{"compound": "As4 Au1 Ba2 Cu3", "space_group": "C222", "system": "Zn_As (site 1 of 3), on 1 of 12 sublattice sites", "method": "PBEsol", "substitution energy E_sub [eV]": 0.62}